r2SCAN meta-GGA gives Al_In + H near the interface of amorphous HfO2 on amorphous In2O3 (3.0 Å into the amorphous In2O3 from interface 1) (remark: one site in one model; shallow levels aren't counted) a stable charge state at the a-In2O3 VBM of 3 e and a most stable charge state when EF lies at the CBM of a-In2O3 of 1 e.